Simulation summary

When rhombohedral Sc₂InGaO₆ (space group R3) is calculated with DFT-HSE06 (remark: doubtful: it includes the strain energy of another functional's geometry), the energy relative to the composition-weighted average of ScInO₃ and ScGaO₃ in their R3c forms is 12.00 meV per atom.